Ca3Au4Zn2In2 in No. 164, Au_i (q = 0), pure-element reservoirs, 33-atom supercell | PBEsol | defect formation enthalpy ΔHf: -0.35 eV
alpha2-trititanium aluminide, N_i (q = 0), 24-atom host supercell, Al-rich regime | TPSS (remark: doubtful: it includes the strain energy of another functional's geometry) | defect formation enthalpy ΔHf: -3.74 eV
Ir (iridium) in No. 12, V_Ir (q = 0) (site 1 of 2), pure-element reservoirs, 27-atom supercell | HSE06 (remark: doubtful: it includes the strain energy of another functional's geometry) | defect formation enthalpy ΔHf: 2.00 eV
MgFe2 in No. 227, Fe_Mg (q = 0), 24-atom host supercell, Mg-rich regime | SevenNet-l3i5 (machine-learned potential) | defect formation enthalpy ΔHf: -0.24 eV
KNa2PO3S in No. 8, Na_K (q = 0), pure-element reservoirs, 32-atom supercell | HSE06 (remark: doubtful: it includes the strain energy of another functional's geometry) | defect formation enthalpy ΔHf: 0.41 eV
RbK2I3 in P-3m1, neutral Rb-on-K antisite, 24-atom cell, from the pure elements | PBEsol | defect formation enthalpy ΔHf: -0.02 eV
CsLaIn2Br6 in R3, neutral Li interstitial, 40-atom cell, from the pure elements | vdW-DF2 (remark: doubtful: it includes the strain energy of another functional's geometry) | defect formation enthalpy ΔHf: -0.61 eV
TiAl7 in No. 10, N_i (q = 0), 32-atom host supercell, Ti-rich regime | HSE06 (remark: doubtful: it includes the strain energy of another functional's geometry) | defect formation enthalpy ΔHf: -0.60 eV